Calculated properties

Crystal  Symmetry  Functional  Result
Ba2CaO3  P-3m1  r²SCAN  mass density 5.39 g/cm3; formation energy with respect to competing phases 89 meV atom⁻¹; cohesive energy of the solid 5.27 eV atom⁻¹
TiTc2Si  Fm-3m  r²SCAN  mass density 8.22 g/cm3; formation energy with respect to competing phases 110 meV atom⁻¹; cohesive energy of the solid 6.06 eV atom⁻¹; electronic DOS g(EF) 0.95 per eV per atom